Computed values

According to HSE06 hybrid DFT, a (0 0 1)-oriented CoGeO₃ surface in C2/c (film thickness 9.9 Å) has a theoretical E_gap of 3.2 eV.

According to PET-MAD-S 1.6+D3(BJ) (machine-learned potential), SnZnS₃ in R3̄ has an elastic stiffness coefficient c44 of 5.06 GPa, an ω_max(Γ) of the simulation cell of 364.7 cm⁻¹ and an isotropic Poisson ratio (VRH) of 0.326.

According to TASK, a freestanding sheet of RhBr₃ in C2/m (layer count 4) has a CBM depth below vacuum of 4.6 eV.

According to GGA-PBEsol, a (1 1 0)-oriented AuZr₃C surface in Cmcm (film thickness 12.9 Å) has a density of electronic states g(E) within roughly 0.2 eV on either side of the Fermi level of 0.695 states/eV per atom.

According to r²SCAN+SOC, Pd₄Zr₂HfAs₄ in P1 has a density of electronic states g(E) within roughly 0.4 eV on either side of the Fermi level of 0.207 states/eV per atom.

At the HSE06 hybrid DFT level, the (100) surface of Au3Ag5 in I-4m2 (4.1 Å film) shows a theoretical E_gap of 0.0 eV.

At the r2SCAN meta-GGA level, a (1 1 0)-oriented RuOsP₄ surface in P2/m (film thickness 12.6 Å) shows an average nearest-neighbor distance of 2.261 angstrom, a slab thickness between the outermost nuclei of 10.78 angstrom and a minimum distance between any two atoms of 2.222 angstrom.

At the GGA-PBEsol level, the Sn_Sb defect in ordered In₀.₅Ga₁.₅NSb in C2 (12.5% Sn-doped) shows a density of electronic states g(E) within roughly 0.4 eV on either side of the Fermi level of 0.193 states/eV per atom.

According to HSE06 hybrid DFT, the V_In⁰ defect (site 4 of 4) in ordered InP₀.₇₅As₀.₂₅ in P3m1 (32-site supercell) has a theoretical widest DOS gap near the Fermi level EF of 0.903 eV and a theoretical E_LUMO − E_HOMO of 0.000 eV.

At the HISS+SOC level, a (0 1 0)-oriented RuTaSi surface in P2₁/m (film thickness 5.6 Å) (remark: doubtful: it includes the strain energy of another functional's geometry) shows a surface energy of 3.2 J m-2.

According to rVV10, the W_Ti defect (next to 8 Ti and 4 Zn) in ZnAuTi₄ in P4/mmm (on 1 of 16 sublattice sites) (remark: doubtful: it includes the strain energy of another functional's geometry) has a substitution energy E_sub of 1.1 eV.

According to optB88-vdW, a freestanding sheet of Ga₂InTe₂Se in Cm (layer count 2) has a directional harmonic mean hole mass ⟨1/mh*⟩⁻¹ of 0.454 m_0.

According to MS-B86bl, the V_Sc⁰ defect (4-fold site) in Sc₅Si₂Sb in Fmmm (relative to the pure elements, supercell of 32 atoms) (remark: doubtful: it includes the strain energy of another functional's geometry) has a ΔEf of 1.6 eV.

At the GGA-PBEsol level, the (11-20) surface of Hg2Zn2S3Te in P3m1 (6.1 Å film) shows a CBM depth below vacuum of 4.1 eV.

At the r2SCAN meta-GGA level, Pt substituting for Ir in Ba4IrO6 in R-3c (1 in 4) shows a cell length a of 10.25 angstrom, a lattice parameter c of 12.64 angstrom, a mean distance between the dopant and its 6 nearest neighbours of 2.089 angstrom and an atomic volume change ΔΩ/Ω0 of 0.180 %.

At the r2SCAN meta-GGA level, SnCdNaKS₄ in C2 shows a median of the optical transition energies of 6.331 eV.

At the r²SCAN+rVV10 level, PbRhSc₃Y₃Si in P6̄ (remark: doubtful: it includes the strain energy of another functional's geometry) shows a formation energy referenced to the P6̄2m phases of Y₃Sc₃RhSi₂ and Y₃Sc₃RhPb₂ of 5.489 meV per atom.

According to rVV10, GaYI₂Cl₂ in P1̄ has an average volume per atom of 35 Å3/atom.

According to optPBE-vdW, a (1 1 1)-oriented Al₂Sc₆O surface in Fm3̄m (film thickness 20.2 Å) (remark: doubtful: it includes the strain energy of another functional's geometry) has a surface energy of 1.4 J m-2.

At the r²SCAN+rVV10 level, the In_Sn defect in ordered SnSi₁.₅Ge₁.₅C in C2 (on 1 of 6 sublattice sites) shows a substitution energy E_sub of 0.3 eV.

According to r2SCAN meta-GGA, the V_Al⁰ defect (next to 2 N) in Al₃Ga₃NAs₅ in Pm (relative to the pure elements, supercell of 24 atoms) has a ΔEf of 3.2 eV.

According to HSE06 hybrid DFT, the P_Se defect (next to 1 Ca, 4 Mg and 1 Mn) in MnMg₂CaSe₄ in Fmmm (on 1 of 16 sublattice sites) has a theoretical widest DOS gap near the Fermi level EF of 1.093 eV, a theoretical E_LUMO − E_HOMO of 0.707 eV, a total magnetization of the cell of 1 μB and a largest on-site spin moment of 4.555 μB.

At the GGA-PBEsol level, Rh₂AsBi in P2₁/c shows a B0 of 129 GPa.

At the DFT-LDA level, a (112̄0)-oriented AlBNP surface in P3m1 (film thickness 7.9 Å) (remark: doubtful: it includes the strain energy of another functional's geometry) shows a surface energy of 1.6 J m-2.